First-principles data

crystal; case; theory; remark; result
clean a-InGaZnO4 slab; "C atom (in C2H5O; bonded to 2 H, O and C) of reacted Si(OEt)4 (split into C6H15O3Si (on O and Zn) and C2H5O (on Zn)), adsorption density 0.86 nm⁻²"; HSE06 ΔSCF on r²SCAN+rVV10 geometries; "its lab check passed, but had no case like this; one small patch, and a learned potential made the glass; other products may be lower"; C 1s BE (vs. E_vac of the adsorbate-free surface, one-point calibration to experiment) 291.93 eV
amorphous SiO2 with 4.1 OH per 100 Å² of surface; "H2 adsorbed on a full inhibitor layer of HCOOH (bound by HCOOH + OH* → CHO2* + H2O; 4.1 per nm²), 1.45 nm² surface unit cell"; transition-state theory on HSE06-D3(BJ)//r²SCAN+rVV10; "r2SCAN+rVV10 missed its lab check on layers' densities and losses; one patch of a glass that a learned potential made; the slab has a lower form"; "activation energy for molecular desorption from the Arrhenius equation at 250 °C 0.02 eV; base-10 logarithm of the rate constant for desorption of the intact molecule in s⁻¹ at 150 °C 12.4; base-10 logarithm of the rate constant for desorption of the intact molecule in s⁻¹ at 250 °C 12.5; base-10 logarithm of the rate constant for desorption of the intact molecule in s⁻¹ at 350 °C 12.5; base-10 logarithm of the rate constant for desorption of the intact molecule in s⁻¹ at 450 °C 12.5"